DFT results

Task: estimate the DFT (PBEsol) result for LiAc2FeO6 in Fm-3m (remark: not the ground state).
Answer: largest atomic spin magnetic moment 2.227 μ_B

Task: estimate the r2SCAN meta-GGA result for the (10-10) hexagonal Laves phase Os₂Gd surface (9.1 Å film) (remark: doubtful).
Answer: average DOS within approximately ±0.2 eV of the Fermi level 0.948 states/eV per atom, spin polarisation of the electronic states near the Fermi level 26.02 % and largest atomic spin magnetic moment 7.255 μ_B